Computed values

We ran r2SCAN on PdPt2Ga6 (P-3m1) and found that its wavelength (dip in reflectance) is 430 nm and its reflectance (dip in reflectance) is 36 %.
We ran r2SCAN+rVV10 shifted to the HSE06 gap on TlHg6Se4Br5 (I4/m) and found that its onset of direct absorption at 1 per μm is 3.12 eV, its calculated onset above band gap is 0.51 eV, its onset of direct absorption at 10 per μm is 3.40 eV, its direct absorption at 589 nm is 0.00 per μm and its efficiency of an ideal solar cell 0.5 μm thick by direct absorption is 3.3 %.